DFT results

Within r2SCAN, NbZr (Pmmn, No. 59) is found to have a zirconium 4d occupation number per atom of 3.0, a mean energy of the filled zirconium 4d states measured from the Fermi level of -1.42 eV, a niobium 4d occupation number per atom of 4.3 and a mean energy of the filled niobium 4d states measured from the Fermi level of -1.55 eV. In2Ti3Hf3 (Pmmm, No. 47) was studied in r2SCAN, where its magnetization M equals 0.09 μ_B/atom. Fe4Cr (Fmmm, No. 69) was studied in r2SCAN, where its mean atoms-in-molecules (AIM) basin volume for Cr equals 11.2 Å3 and its mean atoms-in-molecules (AIM) basin volume for Fe equals 11.6 Å3. Within r2SCAN, La2YRh4As3 (P-4m2) is found to have an ε_2^inter(0.5 eV) of 26, an ε_2^inter(0.75 eV) of 23, an ε_2^inter(1 eV) of 27, an ε_2^inter(1.25 eV) of 22, an ε_2^inter(1.5 eV) of 16 and an ε_2^inter(2 eV) of 19. Within r2SCAN, SnGaPd6 (P4/mmm, No. 123) is found to have a mean atoms-in-molecules (AIM) basin volume for Pd of 15.9 Å3, a mean atoms-in-molecules (AIM) basin volume for Ga of 12.1 Å3 and a mean atoms-in-molecules (AIM) basin volume for Sn of 15.3 Å3. Within r²SCAN+rVV10, SrInPuBr6 (P-31c) is found to have an electron DOS mass m_de of 14 m_0, an effective conduction band density of states (300 K) of 1.4e+21 cm⁻³, an energy offset of the next same-spin conduction band of 0.00 eV, an exchange splitting between the conduction band minima of the two spin channels of 1.65 eV, a hole DOS effective mass of 19 m_0 and an effective density of states in the valence band at 300 K of 2.1e+21 cm⁻³. Within r²SCAN+rVV10, VAu2Cs2Te4 (C222, No. 21) is found to have a mean atoms-in-molecules (AIM) basin volume for Cs of 37.6 Å3, a mean atoms-in-molecules (AIM) basin volume for Au of 28.0 Å3, a mean atoms-in-molecules (AIM) basin volume for V of 12.7 Å3 and a mean atoms-in-molecules (AIM) basin volume for Te of 40.5 Å3. FeRb2IF6 (I4/mmm, No. 139) was studied in r²SCAN+U, where its MFA critical temperature T_c equals 31 K, its T_CW equals -33 K and its width of the magnon spectrum equals 3.3 meV. Cu4PtSi (C2/m, No. 12) was studied in r2SCAN, where its worst-axis ρ_0λ equals 12.4 ×10⁻¹⁶ Ω m². Within r²SCAN+U, NiCs2F6 (Fm-3m, No. 225) is found to have an atomic volume of 19.6 Å3/atom. Within r2SCAN, MgCa4Sr5 (P4/mmm, No. 123) is found to have a principal component of the electric field gradient at the magnesium site of 0.07 ×10²¹ V/m², an asymmetry parameter of the electric field gradient at Mg of 0.00, a Mg NQCC (absolute value) of 0.329 MHz and a highest Mg NQR frequency of 0.099 MHz. SnNiRh2 (I4/mmm, No. 139) was studied in r2SCAN, where its rhodium 4d occupation number per atom equals 8.5, its mean energy of the filled rhodium 4d states measured from the Fermi level equals -2.61 eV, its nickel 3d occupation number per atom equals 8.7, its mean energy of the filled nickel 3d states measured from the Fermi level equals -2.15 eV, its tin 5s occupation number per atom equals 1.3 and its mean energy of the filled tin 5s states measured from the Fermi level equals -8.63 eV. AuBa2Sb3 (Fmmm, No. 69) was studied in r²SCAN+rVV10, where its volume-normalised absorption cross-section of a small spherical particle in water over 400–700 nm equals 14 μm²/μm³ and its volume-normalised absorption cross-section of a small spherical particle in water over 700–1350 nm equals 4.4 μm²/μm³. CuCsBrF2 (Cmcm, No. 63) was studied in r2SCAN, where its electron DOS mass m_de equals 5.4 m_0, its effective conduction band density of states (300 K) equals 3.2e+20 cm⁻³, its energy offset of the next same-spin conduction band equals 4.50 eV, its m_h* equals 1.1 m_0, its hole DOS effective mass equals 4.0 m_0 and its effective density of states in the valence band at 300 K equals 2e+20 cm⁻³. Sc4Rh5Cu (P4/mmm) was studied in r2SCAN, where its bare intraband plasma frequency ħω_p equals 4.39 eV, its minimum unscreened plasma energy over polarizations equals 4.14 eV, its lowest plasmon energy equals 10.70 eV, its localised surface plasmon Q factor (−ε_1/ε_2) for 633 nm light equals 0.30, its α_s (opaque sample) equals 41 % and its visible transmittance T_vis at a film thickness of 10 nm equals 37 %. Within r2SCAN, Ag4Mg7Ca3 (C2/m, No. 12) is found to have a width of the hyperbolic region of 0.00 eV and a mean imaginary part of the interband dielectric function from 800 to 2500 nm of 47.